## AuCuI2 (gold copper iodide) (space group R3m, No. 160)
PET-OMat-S (machine-learned potential) results
lowest zone-centre optic mode frequency (negative when imaginary): 19.42 1/cm

## HfSn3O8 (hafnium tin oxide) (space group Cmmm, No. 65), (001)-plane biaxial strain: -0.5%
PBE results
lowest zone-centre optic mode frequency (negative when imaginary): 97.15 1/cm
average ε_∞: 4.583
directionally averaged long-wavelength refractive index: 2.141

## cubic perovskite CsCaBr3 (space group Pm-3m)
PBEsol results
lowest zone-centre optic mode frequency (negative when imaginary): 29.25 1/cm
average ε_∞: 3.144
directionally averaged long-wavelength refractive index: 1.773
Δn (n_e − n_o): 0.000

## ZnSiSb2 (space group R3m, No. 160)
PET-OMAD-S (machine-learned potential) results
lowest zone-centre optic mode frequency (negative when imaginary): 41.14 1/cm

## Cu2AuCl3 (space group P-3m1)
PET-OMAD-S (machine-learned potential) results
lowest zone-centre optic mode frequency (negative when imaginary): -63.50 1/cm

## CdI2, sheet, +4% biaxial strain in its plane
PBEsol results
lowest zone-centre optic mode frequency (negative when imaginary): 50.58 1/cm

## In2SeS, sheet
RPBE results
lowest zone-centre optic mode frequency (negative when imaginary): 37.78 1/cm

## PdTe2 (space group P-3m1), +2.25% shear strain between [1-100] and [0001]
PBEsol results
lowest zone-centre optic mode frequency (negative when imaginary): 75.93 1/cm

## ZrSi2Ge3 (space group I-4m2, No. 119)
PBEsol results
lowest zone-centre optic mode frequency (negative when imaginary): -34.77 1/cm

## ordered Ga0.5Al0.5As (space group R3m, No. 160)
PBEsol results
lowest zone-centre optic mode frequency (negative when imaginary): 53.62 1/cm

## L12 FeNi3
PBE results
lowest zone-centre optic mode frequency (negative when imaginary): 196.9 1/cm

## hcp Ti, (0001)-plane biaxial strain: +1.6%
PBE results
lowest zone-centre optic mode frequency (negative when imaginary): 130.5 1/cm

## BaSnS3 (barium tin sulfide) (space group R3m, No. 160)
PET-OMat-S (machine-learned potential) results
lowest zone-centre optic mode frequency (negative when imaginary): 32.05 1/cm

## ordered In1.5Al0.5O3 (space group Cm, No. 8)
MACE-MPA-0+D3(BJ) (machine-learned potential) results
lowest zone-centre optic mode frequency (negative when imaginary): 55.52 1/cm

## Al3GaSb2As2 (space group Fmm2)
PBE results
lowest zone-centre optic mode frequency (negative when imaginary): 71.97 1/cm

## HfTi2VO8 (hafnium titanium vanadium oxide) (space group P2, No. 3)
MACE-MPA-0 (machine-learned potential) results
lowest zone-centre optic mode frequency (negative when imaginary): -118.4 1/cm